## cobalt monoboride (I4_1/amd), +1% biaxial strain in the (001) plane, other dimensions held
DFT (PBEsol) results
density of states within about 0.2 eV of the Fermi energy: 0.728 states/eV per atom
strain energy per atom: 3.289 meV per atom
mean in-plane normal stress in the tension-positive convention: 6.640 GPa

## Pd5V (Cmmm), -2.4% biaxial strain in the (100) plane
DFT (PBEsol) results
density of states within about 0.2 eV of the Fermi energy: 0.982 states/eV per atom
spin polarisation in the vicinity of the Fermi level: 19.16 %
largest single-site spin moment (m_max): 0.392 μ_B
strain energy per atom: 12.95 meV per atom
mean in-plane normal stress in the tension-positive convention: -6.474 GPa

## CoNbHfGe2 (C2/m), +2% biaxial strain in the (001) plane, other dimensions held
DFT (r2SCAN) results
density of states within about 0.2 eV of the Fermi energy: 0.504 states/eV per atom
mean in-plane normal stress in the tension-positive convention: 7.628 GPa

## ReW8 (I4/mmm), on the lattice of Nb8Re
HSE12s results
density of states within about 0.2 eV of the Fermi energy: 0.466 states/eV per atom

## NbPt (R-3m)
DFT (LDA) results
density of states within about 0.2 eV of the Fermi energy: 0.792 states/eV per atom

## Ir2NpSi2 (P4/nmm), +2.25% uniaxial strain along [001]
MS-PBEl results
remark: not the ground state
density of states within about 0.2 eV of the Fermi energy: 0.990 states/eV per atom
spin polarisation in the vicinity of the Fermi level: 52.01 %
largest single-site spin moment (m_max): 3.422 μ_B
strain energy per atom: 5.194 meV per atom
uniaxial stress (tension positive): 4.472 GPa

## GaY3O (Pm-3m)
PBEsol+SOC results
density of states within about 0.2 eV of the Fermi energy: 0.519 states/eV per atom

## CuMgAs (I4_1md)
r2SCAN-L results
density of states within about 0.2 eV of the Fermi energy: 0.281 states/eV per atom